Calculations on MnIr (101) on top of Ca2Sn (100), lattice match 2 with r2SCAN+rVV10 (remark: this method failed a lab check: work of separation) yield a work of interfacial separation of 1.79 J/m^2.